In$_{2}$AlGa$_{3}$N$_{6}$ (P1, no. 1) was studied in DFT-PBEsol, where its mean electronic relative permittivity equals 6.384 and its long-wavelength refractive index (mean over directions) equals 2.527.
Within DFT-PBE, Na$_{4}$MgTe$_{2}$Br$_{2}$ (I4/mmm, no. 139) (remark: doubtful) is found to have a mean electronic relative permittivity of 4.966.
Al$_{6}$P$_{3}$As$_{2}$Sb (C2, no. 5) was studied in DFT-PBE (remark: doubtful), where its mean electronic relative permittivity equals 9.224 and its long-wavelength refractive index (mean over directions) equals 3.037.
Within DFT-PBEsol, ordered CsBr$_{0.25}$Cl$_{0.75}$ (Im-3m, no. 229) is found to have a mean electronic relative permittivity of 3.023, a long-wavelength refractive index (mean over directions) of 1.739 and a birefringence (extraordinary less ordinary index) of 0.000.
When BP (F-43m) is measured, the electronic permittivity is 8.2 (zinc-blende) and the refractive index is 3.32 (at 488 nm, 298 K, Brewster angle). zinc-blende BP was studied in DFT (LDA), where its mean electronic relative permittivity equals 9.161, its long-wavelength refractive index (mean over directions) equals 3.027 and its birefringence (extraordinary less ordinary index) equals 0.000.
Within DFT (LDA), ordered Cs$_{0.75}$K$_{0.25}$Cl (Im-3m, no. 229) is found to have a mean electronic relative permittivity of 3.078, a long-wavelength refractive index (mean over directions) of 1.754 and a birefringence (extraordinary less ordinary index) of 0.000.
Within DFT-PBEsol, spinel CdIn$_{2}$O$_{4}$ (Fd-3m, no. 227) (remark: doubtful) is found to have a mean electronic relative permittivity of 5.074 and a long-wavelength refractive index (mean over directions) of 2.252.
Within DFT-PBE, Zr$_{3}$Ge$_{3}$N$_{8}$ (R-3m, no. 166) is found to have a mean electronic relative permittivity of 9.275.
Measurements on CdGa2S4 (I-4) find an electronic permittivity of 6.2 (along c, 300 K) and a refractive index of 2.3 (single crystal, at 500 nm, in the basal plane). Within DFT-PBEsol, cadmium thiogallate (CdGa$_{2}$S$_{4}$) is found to have a mean electronic relative permittivity of 6.099, a long-wavelength refractive index (mean over directions) of 2.470 and a birefringence (extraordinary less ordinary index) of -0.001.
GeSn$_{2}$Si$_{3}$N$_{8}$ (Pm, no. 6) was studied in DFT (r2SCAN), where its mean electronic relative permittivity equals 4.701 and its long-wavelength refractive index (mean over directions) equals 2.168.
Within DFT-PBE, sulvanite Cu$_{3}$VS$_{4}$ is found to have a mean electronic relative permittivity of 7.055, a long-wavelength refractive index (mean over directions) of 2.656 and a birefringence (extraordinary less ordinary index) of 0.000.
Within DFT-PBEsol, AlGaP2 (P-4m2) is found to have a mean electronic relative permittivity of 9.453 and a long-wavelength refractive index (mean over directions) of 3.075.